First-principles data

Ge substituting for As in Ag3AsSe4 (space group P-43m) (1 in 4) was studied in r²SCAN, where its substitution energy equals -0.8 eV.
Within GGA-PBEsol, the point defect Mn_{Cu} (next to 10 Cu and 2 In) in cubic Cu7In (space group Fm-3m) (on 1 of 28 sublattice sites) is found to have a substitution energy of 0.6 eV.
The point defect S_{O} (6-fold site) in trigonal Ba3SrTa2O9 (space group P-3m1) (on 1 of 27 sublattice sites) was studied in r2SCAN+D3(BJ)-ATM, where its substitution energy equals 2.7 eV.
The point defect Te_{I} in gamma-Ag3SI (on 1 of 9 sublattice sites) was studied in DFT-LDA (remark: doubtful: it includes the strain energy of another functional's geometry), where its substitution energy equals 1.2 eV.